## isolated slab with 5 metal-atom layers built from bulk P42/nmc HfO2 in the (101) orientation, indexed with a = 3.6 Å, b = 3.6 Å, c = 5.2 Å, slab cell relaxed in plane, per-area values normalized to the as-cut area, no adsorbates
r2SCAN on r2SCAN+rVV10 geometries results
remark: not checked against measurements; the film left that phase as it relaxed, and what it became depends on the search
excess energy per surface area (mean of both faces, relative to the crystal): 0.850 J/m²
energy relative to the bulk monoclinic (P21/c) phase: 384.6 meV per cation
magnitude of the difference between its faces' vacuum levels: 0.01 eV